Computed values

Calculations on a (111) film of Rb2S (about 9 Å thick) with DFT (PBE) yield an EA of 1.17 eV.
Calculations on a sheet of 1T-HfSe$_2$ (1 layer) with LAK yield an EA of 4.81 eV.
Calculations on hexagonal Al$_2$CO(11$\bar{2}$0) (space group P$\bar{6}$m2, #187) (3.5 Å film) with HSE06@PBE yield an EA of 2.99 eV.
Calculations on a sheet of monoclinic MoSeTe (space group C2/m, #12) (2 layers) with optB86b-vdW yield an EA of 4.15 eV.